First-principles data

cubic BiFeO3 was studied in PBE, where its electronic DOS in a window of about ±0.2 eV centered on the Fermi energy equals 0.520 states/eV per atom, its spin polarisation of the electronic states near the Fermi level equals -61.17 % and its maximum local spin moment equals 2.285 μ_B. In the lab, BiFeO3 (R3c) shows an ordered moment of 3.8 μB (for Fe, approximate).
Within rev-vdW-DF2, orthorhombic PbCdSSe (Amm2) is found to have an electronic DOS in a window of about ±0.2 eV centered on the Fermi energy of 0.123 states/eV per atom.
orthorhombic intermetallic Co2PtNi (Pmmm) was studied in PBEsol, where its electronic DOS in a window of about ±0.2 eV centered on the Fermi energy equals 1.114 states/eV per atom, its average Fermi velocity equals 2.899 10⁵ m/s, its spin polarisation of the electronic states near the Fermi level equals -70.15 %, its maximum local spin moment equals 1.722 μ_B, its direction-averaged Drude plasma frequency equals 6.130 eV and its ⟨ρλ⟩ (orientational average) equals 6.462 10⁻¹⁶ Ω m².
orthorhombic tantalum hafnium niobium silicide TaHf2NbSi4 (Pmmm) was studied in PBEsol, where its electronic DOS in a window of about ±0.2 eV centered on the Fermi energy equals 0.449 states/eV per atom.
hexagonal gadolinium cobalt boride GdCo3B2 (P6/mmm) (+3% strain along the [0001] axis, no transverse cell relaxation) was studied in LDA (VWN), where its electronic DOS in a window of about ±0.2 eV centered on the Fermi energy equals 0.612 states/eV per atom, its spin polarisation of the electronic states near the Fermi level equals 1.00 % and its maximum local spin moment equals 6.912 μ_B.
tetragonal lanthanum ruthenium aluminum oxide La2RuAlO6 (P4/mmm) (P = 7.5 GPa) was studied in PBEsol, where its electronic DOS in a window of about ±0.2 eV centered on the Fermi energy equals 0.343 states/eV per atom and its spin polarisation of the electronic states near the Fermi level equals -6.32 %.
Sn4C3Ge (Amm2) was studied in PBE+D3(BJ), where its electronic DOS in a window of about ±0.2 eV centered on the Fermi energy equals 0.070 states/eV per atom.
Within RPBE, tetragonal niobium oxide NbO2 (I41/amd) ((001) in-plane biaxial strain of -1.5%, no out-of-plane cell relaxation) is found to have an electronic DOS in a window of about ±0.2 eV centered on the Fermi energy of 0.238 states/eV per atom, a strain energy of 11.06 meV/atom and an avg. in-plane stress (+ = tension) of -10.65 GPa.
Within rSCAN, tetragonal intermetallic Li3In (I4/mmm) (in the unit cell of Li3Al) is found to have an electronic DOS in a window of about ±0.2 eV centered on the Fermi energy of 0.324 states/eV per atom and an average Fermi velocity of 7.909 10⁵ m/s.
hexagonal calcium cadmium antimonide CaCdSb (P-62m) was studied in PBE+D3(BJ), where its electronic DOS in a window of about ±0.2 eV centered on the Fermi energy equals 0.507 states/eV per atom.
Within WC, tetragonal intermetallic TaAl (P4/mmm) is found to have an electronic DOS in a window of about ±0.2 eV centered on the Fermi energy of 0.376 states/eV per atom and an average Fermi velocity of 5.631 10⁵ m/s.
rhombohedral intermetallic Nb2Ta3Ru3 (R-3m) was studied in r2SCAN, where its electronic DOS in a window of about ±0.2 eV centered on the Fermi energy equals 0.794 states/eV per atom.